Computed values

Q: What does r2SCAN give for Ag<sub>2</sub>SrTe<sub>2</sub> in I4/mmm?
A: The electron effective mass m* is 0.24 m0.

Q: What does r2SCAN+D3(BJ) give for CuSbSeTe in C2/m?
A: The electron effective mass m* is 0.14 m0.

Q: What does r2SCAN+D3(BJ) give for YPSe<sub>4</sub> in P-1?
A: The electron effective mass m* is 0.68 m0.

Q: What does HISS+SOC give for ZrHf<sub>2</sub>S<sub>4</sub>Se<sub>2</sub> in Cm (remark: doubtful)?
A: The electron effective mass m* is 0.58 m0.

Task: estimate the PBEsol result for ordered Mg<sub>0.5</sub>Cd<sub>0.5</sub>Se<sub>0.25</sub>Te<sub>0.75</sub> in Pm.
Answer: electron effective mass m* 0.13 m0

Q: What does AK13 give for LiKTe in P4/nmm (remark: doubtful)?
A: The electron effective mass m* is 0.74 m0.

Task: estimate the LDA result for Al<sub>2</sub>CaTe<sub>4</sub> in I422.
Answer: electron effective mass m* 0.28 m0

Q: What does r2SCAN give for HgCs<sub>2</sub>ClBr<sub>3</sub> in Immm?
A: The electron effective mass m* is 0.56 m0.

Q: What does r2SCAN give for ordered Sr<sub>0.75</sub>Ca<sub>0.25</sub>S in P4/mmm (remark: doubtful)?
A: The electron effective mass m* is 0.42 m0.

Q: What does r2SCAN+D3(BJ) give for ordered InTe<sub>0.5</sub>S<sub>0.5</sub> in R3m?
A: The electron effective mass m* is 0.13 m0.

Q: What does r2SCAN give for Cu2ZnSiO4 in C2/m?
A: The electron effective mass m* is 0.54 m0.

Q: What does HSE06 give for BeMg₂TeSeS in Cm, monoclinic?
A: The electron effective mass m* is 0.27 m0.

Task: estimate the PBEsol+D3(BJ) result for SiSbTe₃ in R-3.
Answer: electron effective mass m* 0.09 m0

Q: What does PBEsol give for K2LaReN4 in I-4?
A: The electron effective mass m* is 0.89 m0.

Q: What does optPBE-vdW give for CrPO<sub>5</sub> in P4/n?
A: The electron effective mass m* is 2.48 m0.

Task: estimate the PBEsol result for TlLa<sub>2</sub>NaSeS<sub>3</sub> in Pm.
Answer: electron effective mass m* 0.87 m0